Within r2SCAN meta-GGA, Ag2CdGeSe4 [I-4] is found to have a formation energy per atom of -0.38 eV per atom.
ScZr$_{2}$N$_{2}$ [Immm, No. 71] was studied in r2SCAN meta-GGA, where its formation energy per atom equals -1.60 eV per atom.